Compound	Space group	Method	Maximum spin moment within an atomic sphere [Bohr magnetons]
EuCr₂As₂	I4/mmm	DFT-r2SCAN	6.81
Sc₂In₃PuTe₆	C2/m	r2SCAN+rVV10	5.04